Simulation summary

* tetragonal AgCa4Mg (space group P4/mmm), neutral antisite Mg on the Ca sublattice (Mg_Ca) (4-fold site), 24 atoms per supercell: r2SCAN+SOC density of states within about 0.4 eV of the Fermi level 0.821 states/eV per atom
* monoclinic Ac3Cs4Te8Y (space group C2/m): MACE-MPA-0 (machine-learned potential) volume 45.2 Å³/atom
* tetragonal Ba3LaO4 (space group I4/mmm), (100) surface plane, 5.4 Å slab: PBEsol calculated band gap 0.00 eV
* tetragonal Ge2Si2TaW (space group P4/mmm), (110) surface plane, 6.9 Å slab: r²SCAN work function 4.30 eV
* Ti2WCu4Al (space group P21/m), (010) surface, 8.4 Å film: r²SCAN density of states within about 0.2 eV of the Fermi level 0.621 states/eV per atom
* tetragonal Nb4RuV (space group P4/mmm): HSE06 density of states within about 0.4 eV of the Fermi level 0.713 states/eV per atom
* tetragonal Bi2O2Sr5 (space group P4/mmm): MS0 volume 29.3 Å³/atom
* Ge2Bi3SbTe8 (space group Pm): MACE-MPA-0 (machine-learned potential) (remark: doubtful: it includes the strain energy of another functional's geometry) formation energy -0.20 eV/atom